Computed values

Hf5Ag3 [P4/mmm], on the lattice of Hf5Zn3 by N12 → density of states within about 0.2 eV of the Fermi level 0.701 states/eV per atom
AgCu$_7$ [#187], at 3 GPa by SCAN → density of states within about 0.2 eV of the Fermi level 0.300 states/eV per atom
Zr$_6$CrAs$_2$ [#189], at 5 GPa by GGA-PBEsol → density of states within about 0.2 eV of the Fermi level 0.777 states/eV per atom
Sc$_3$Hf$_2$N$_4$ [#166], +1% uniaxial strain along [0001], other dimensions held by HSE06 → density of states within about 0.2 eV of the Fermi level 0.241 states/eV per atom, energy relative to the unstrained cell 1.247 meV/atom, uniaxial stress, positive in tension 3.090 GPa
Sr$_2$UCoO$_6$ [#225] by GGA-PBEsol (remark: doubtful) → density of states within about 0.2 eV of the Fermi level 0.544 states/eV per atom, spin polarisation near the Fermi level -85.89 %, largest spin moment on one atom 2.363 μB
GaSe [#139] by MS0 → density of states within about 0.2 eV of the Fermi level 0.134 states/eV per atom
Mn$_2$IrN [#187] by BLYP → density of states within about 0.2 eV of the Fermi level 1.065 states/eV per atom, mean Fermi velocity 2.965 10⁵ m/s
Sr$_3$Ga$_2$As$_4$ [#12] by AM05 → density of states within about 0.2 eV of the Fermi level 0.081 states/eV per atom
Fe2Ir2Co2GaSi [P-4m2] by GGA-PBEsol → density of states within about 0.2 eV of the Fermi level 0.605 states/eV per atom, spin polarisation near the Fermi level -41.81 %, largest spin moment on one atom 2.866 μB, orbital moment of the most magnetic element 0.083 μB, shear modulus (Hill average) 77.00 GPa, Young's modulus (Hill average) 208.4 GPa
Ti$_2$GaC MAX phase [#194] by vdW-DF3-opt2 → density of states within about 0.2 eV of the Fermi level 0.352 states/eV per atom
Cr8Co [I4/mmm], +2.4% uniaxial strain along [100] by r²SCAN (remark: doubtful) → density of states within about 0.2 eV of the Fermi level 0.778 states/eV per atom, spin polarisation near the Fermi level 17.17 %, largest spin moment on one atom 1.730 μB, energy relative to the unstrained cell 6.258 meV/atom, uniaxial stress, positive in tension 7.179 GPa
MnCu4Hg5 [P4/mmm], +2.4% biaxial strain in the (001) plane by r²SCAN → density of states within about 0.2 eV of the Fermi level 0.291 states/eV per atom, spin polarisation near the Fermi level -16.85 %, largest spin moment on one atom 4.153 μB, mean in-plane stress, positive in tension 0.877 GPa
TiNi$_4$Au [#216], at 10 GPa by SCAN → density of states within about 0.2 eV of the Fermi level 0.583 states/eV per atom
Na$_5$CuN$_2$ [#139], at 4 GPa by vdW-DF3-opt1 → density of states within about 0.2 eV of the Fermi level 0.358 states/eV per atom
Ru6BSi2 [P-62m] by AM05 → density of states within about 0.2 eV of the Fermi level 0.786 states/eV per atom
CaMgAu2Si2 [P-3m1] by r²SCAN → density of states within about 0.2 eV of the Fermi level 0.316 states/eV per atom